Computed values

formula, space group, case, method, remark, result
rhombohedral Pb4CdS2Se3, R-3m, on the lattice of Pb4MgS2Se3, HSE06, -, theoretical bandgap energy 0.9 eV
rhombohedral Mg3PtPd8, R-3m, -, HSE06, -, formation enthalpy -0.4 eV/atom
alpha-GeTe, R3m, -, HSE06, -, theoretical direct band gap 1.011 eV
monoclinic La3In4Ge2, C2/m, +1.5% biaxial strain in the (001) plane, r2SCAN, -, "density of states within about 0.2 eV of the Fermi energy 0.369 states/eV per atom; strain-induced change in total energy 5.883 meV/atom; average in-plane normal stress (+ tensile, − compressive) 2.144 GPa"
SrCd2As2, P-3m1, +1.6% uniaxial strain along [0001], PBEsol+D3, -, strain-induced change in total energy 1.261 meV/atom; σ_uniaxial (tensile > 0) 1.133 GPa
cubic Sr2TiRuO6, Fm-3m, -, r2SCAN, -, net magnetization 0.2 μB/atom
2H delafossite CuAlO2, -, -, MN15-L, -, strong-absorption onset (α = 10 μm⁻¹) 2.815 eV; reflectivity at 589 nm 18.65 %; n(589 nm) 2.520; k at 589 nm 0.000; n(193 nm) 1.679; k at 193 nm 0.617
hexagonal PtCu6Ge, P-6m2, -, SCAN, -, density of states within about 0.2 eV of the Fermi energy 0.287 states/eV per atom
monoclinic ScCoTiSi2, C2/m, "+3% biaxial strain in the (100) plane, other dimensions held", r2SCAN, -, ⟨dNN⟩ 2.463 Å; minimum distance from Co to its nearest neighbors 2.262 Å; distance from cobalt to the furthest atom in its first coordination sphere 2.378 Å
Ta2IrAl5, C2/m, -, PET-OMat-S (machine-learned potential), -, lowest Γ-point phonon frequency excluding acoustic modes (imaginary reported as negative) -60.15 cm^-1
orthorhombic MnFePtCo, Imm2, -1.2% uniaxial strain along [100], PBEsol+DMFT, -, theoretical bandgap energy 0.0 eV
UO2Cl2, R-3m, -, rVV10, -, lowest Γ-point phonon frequency excluding acoustic modes (imaginary reported as negative) 125.8 cm^-1
rhombohedral PdCo3Ni3, R3m, -, SevenNet-0 (machine-learned potential), -, formation enthalpy 0.1 eV/atom
monoclinic Ag4Sn, C2/m, +1.2% biaxial strain in the (100) plane, GAM, doubtful, density of states within about 0.2 eV of the Fermi energy 0.281 states/eV per atom
monoclinic CdGa4P4Se, Cm, -, HSE06, -, theoretical bandgap energy 2.1 eV
C6Cl2N2S4, P21/c, -1.2% biaxial strain in the (001) plane, DD-PBE0, -, theoretical direct band gap 2.073 eV